Calculated properties

monoclinic HfO2 (P2_1/c, no. 14), F_O–Mg_Hf pair, charge -1, on the O site with 3 Hf at 2.04 to 2.14 Å, atom: Hf with 6 O at 2.03 to 2.22 Å and 1 F at 2.13 Å, 2.1 Å from the defect by HSE06 ΔSCF on r²SCAN geometries (remark: such values missed their lab check, which had only other elements; the frozen core may make Hf's shifts 10 to 20% too large) -> core-level Hf 4f binding-energy shift (relative to the perfect crystal) 0.17 eV
amorphous SiO2 capped with amorphous HfO2, Hf atom (bonded to 1 H at 1.93 Å and 6 O at 1.96 to 2.42 Å; bonded to the added H; 1.4 Å into the amorphous HfO2 from the interface) at interstitial H (charge -1; 3.0 Å into the amorphous HfO2 from the interface) in a stack by r²SCAN ΔSCF on HSE06 geometries (remark: atoms' shifts narrowly missed their lab check; one small model of the interface; the frozen core made Hf's shifts 21% too large in test molecules) -> core-level Hf 4f binding-energy shift (relative to the same atom without the defect) -0.63 eV
amorphous HfO2 layer between (001)-oriented TiN electrodes with an additional 5.2 oxygen atoms per square nanometre, Hf atom (bonded to 6 O at 1.95 to 2.20 Å; bonded to the added O; 3.9 Å into the amorphous HfO2 from the electrode's outer plane) at interstitial O (4.3 Å into the amorphous HfO2 from the electrode's outer plane) in a stack by PBEsol ΔSCF on r²SCAN geometries (remark: atoms' shifts narrowly missed their lab check; one small model of the interface; the stack has a lower, rebuilt form; includes a wider rearrangement of the stack; atoms move off their sites; the shift's zero is unsure by a few tenths of an eV; the frozen core made Hf's shifts 21% too large in test molecules) -> core-level Hf 4f binding-energy shift (relative to the mean line 3 to 5.5 Å from the metal in the amorphous HfO2 without the defect) -0.24 eV, initial-state part of the Hf 4f shift (relative to the mean line 3 to 5.5 Å from the metal in the amorphous HfO2 without the defect) -0.29 eV, final-state (screening) part of the Hf 4f shift (relative to the mean line 3 to 5.5 Å from the metal in the amorphous HfO2 without the defect) 0.05 eV